Simulation summary

Ti₈GeSb₂ (C2/m) was studied in r2SCAN meta-GGA, where its Sb 5s PDOS per atom integrated over occupied states equals 1.5, its occupied Sb 5s band center relative to the Fermi level equals -10.67 eV, its Sb 5p PDOS per atom integrated over occupied states equals 3.7 and its occupied Sb 5p band center relative to the Fermi level equals -4.17 eV.

HgTl₂S (R3m) was studied in HSE06 hybrid DFT, where its calculated energy band gap equals 0.00 eV.